Computed values

La₂SnO₅ in Pbam, orthorhombic; MACE-MPA-0 (machine-learned potential); energy of formation -2.91 eV/atom
Nb5C4N in R-3m, neutral N-on-C antisite (site 2 of 2), 40-atom cell, from the pure elements; GAM (remark: doubtful: it includes the strain energy of another functional's geometry); defect formation energy -0.83 eV